First-principles data

Within rev-vdW-DF2//r²SCAN+rVV10, the reaction OH* + H* → H2O(g) (recombinative desorption) at an adatom and the nearest rest atom (N-H and Al-OH) on (2×2) N-adatom reconstruction of AlN(0001) (otherwise H-covered) (cell cross-section 1.00 nm² parallel to the surface) (remark: not checked against measurements; other bonds change too) is found to have a reaction energy (to the separated products) of 4.06 eV, a reaction energy (to the adsorbed products, before desorption) of 1.63 eV and a desorption energy of the gaseous product of 2.43 eV.
Within r²SCAN+rVV10, the etch step (*N)2SiF2 + HF(g) + H2O(g) → (*N)SiF3 + *NH + H2O(g) (HF breaking the Si-N back bond, with H2O as the proton's relay; once the site has reacted with 1 HF) on β-Si<sub>3</sub>N<sub>4</sub>(10-10) (NH<sub>2</sub>: 4.5 nm⁻², NH: 4.5 nm⁻²) (computational cell spanning 1.32 nm² in the surface plane) (remark: not checked against measurements; other bonds change too) is found to have a reaction energy (from the separated reactants to the separated products, at the best site found) of -1.26 eV.
the reaction SiHCl3* → SiHCl2* + Cl* on Ni/Si-terminated NiSi(111) precovered with 6.9 Cl per nm² (1.16 nm² cell) was studied in RPBE//rev-vdW-DF2 (remark: not checked against measurements; the layer rearranges into a higher form than its reference, and a lower one may exist), where its reaction energy (each species adsorbed separately) equals 1.34 eV.
Within RPBE//rev-vdW-DF2, CH<sub>3</sub>CH<sub>2</sub>OH* + Cl* → CH<sub>3</sub>CH<sub>2</sub>O* + HCl* on Ru(0001) predosed to 5.9 Cl per nm² (1.02 nm² of surface per periodic cell) (remark: not checked against measurements) is found to have a reaction energy (each species adsorbed separately) of 1.26 eV.
The etch step *AlCl + HCl(g) → *AlCl-Cl + H (on 1 Cl) (HCl splitting its H-Cl bond; once the site has reacted with 1 HCl) on bare a-Al<sub>2</sub>O<sub>3</sub> (before the step the site Al has bonds of 1.71, 1.79 and 1.82 (to O) and 2.11 Å (to Cl), 1.11 nm² slab cell) was studied in rev-vdW-DF2//r²SCAN+rVV10 (remark: not checked against measurements; one patch of a glass that a learned potential made; other bonds change too; the product isn't quite the equation's), where its reaction energy (from the separated reactants to the product) equals -0.38 eV.
the reaction TiCpCl3* → TiCl3* + (Cp)* on Si/Ti-terminated Ti5Si3(0001) was studied in optB88-vdW//rev-vdW-DF2 (remark: this method puts whole depositions too far uphill; the program warned about an electronic state), where its reaction energy (each species adsorbed separately) equals -1.69 eV.
the reaction Ti(cyclo[CCHCHCHCH])* → Ti* + cyclo[CCHCHCHCH]* on Si/Ti-terminated C54-TiSi2(131) (axes a < b < c) was studied in rev-vdW-DF2 (remark: this method puts whole depositions too far uphill), where its reaction energy (each species adsorbed separately) equals 0.44 eV.
the reaction Al(acac)Cl* → AlCl* + acac* on Al/Cu-terminated θ-CuAl2(101) (acac: acetylacetonate) was studied in RPBE//rev-vdW-DF2 (remark: this method puts whole depositions too far uphill), where its reaction energy (each species adsorbed separately) equals 0.14 eV.
SiH<sub>3</sub>Cl* → SiH<sub>2</sub>Cl* + H* on Cl-precovered Co/Si-terminated CoSi(100) (8.5 Cl/nm²) (1.17 nm² of surface per periodic cell) was studied in r²SCAN+rVV10//rev-vdW-DF2 (remark: not checked against measurements; the surface itself rearranges; an adsorbed state may be short-lived; the layer rearranges into a higher form than its reference, and a lower one may exist; the slab's lower magnetic state isn't used), where its reaction energy (each species adsorbed separately) equals 0.17 eV.
Within r²SCAN on r²SCAN+rVV10 geometries, the reaction Si-Si + CH3OH → Si-OCH3 + H-Si of one molecule with one Si-Si bond in H<sub>12</sub>Si<sub>108</sub> model of a-Si:H with 10% H (lowest of all such bonds tested) (remark: the same calculation in r2SCAN+rVV10 missed its lab check on reaction energies; a learned potential made the glass; some cells of the glass have a lower form; includes a settling of the glass itself) is found to have a reaction energy (from the free gas and the empty glass, negative if favourable) of -1.68 eV.
The etch step (*O)SiF3 + HCl(g) → *OH + SiClF3(g) (HCl breaking the last Si-O back bond; once the site has reacted with 2 HF) on α-cristobalite SiO<sub>2</sub>(101) with 4.9 NH<sub>2</sub> per nm² (computational cell spanning 1.63 nm² in the surface plane) was studied in RPBE//r²SCAN+rVV10 (remark: not checked against measurements; the surface is metastable, as it has a lower form), where its reaction energy (from the separated reactants to the separated products) equals 0.23 eV, its reaction energy (from the separated reactants to the separated products, at the best site found) equals 0.03 eV and its reaction energy (from the separated reactants to the adsorbed products, before desorption) equals 0.47 eV.
Within optB88-vdW//rev-vdW-DF2, the reaction Al(CH3)* + H* → Al* + CH4* on Al-terminated NiAl(100) (remark: this method puts whole depositions too far uphill) is found to have a reaction energy (each species adsorbed separately) of 0.50 eV.
*CH<sub>2</sub>CCH → *CHCCH + *H on the Al/Ru-terminated RuAl(110) facet was studied in RPBE//rev-vdW-DF2 (remark: not checked against measurements), where its reaction energy (each species adsorbed separately) equals 0.28 eV.
the reaction CH3CH(CH3)O* → CH3C(CH3)O* + H* on Co(0001) was studied in rev-vdW-DF2 (remark: not checked against measurements), where its reaction energy (each species adsorbed separately) equals 0.31 eV.
Within r²SCAN+rVV10//rev-vdW-DF2, SiHCl<sub>3</sub>* dissociation into SiHCl<sub>2</sub>* and Cl* on the Si-terminated (112) surface of tetragonal WSi<sub>2</sub> with 12.9 preadsorbed O atoms per nm² (1.24 nm² of surface per periodic cell) (remark: not checked against measurements; the surface itself rearranges; may include a further rebuilding of the surface) is found to have a reaction energy (each species adsorbed separately) of -0.50 eV.
Within PBE0-D3(BJ) on r²SCAN+rVV10 geometries, the reaction P-O + HBr → P-Br + H-O of one molecule with one P-O bond in borophosphosilicate glass with three B and two P to 14 Si (modelled as Si28B6P4O75) (at one 1.56 Å bond picked as typical, with the attacked P bonded to 4 O, and the leaving O to 1 P and 1 Si at an angle of 143° to the bond) (remark: the same calculation in r2SCAN+rVV10 missed its lab check on reaction energies; the glass is a bond-switching model; other bonds change too; includes a lasting rearrangement of the glass) is found to have a reaction energy (from the free gas and the empty glass, negative if favourable) of 1.09 eV.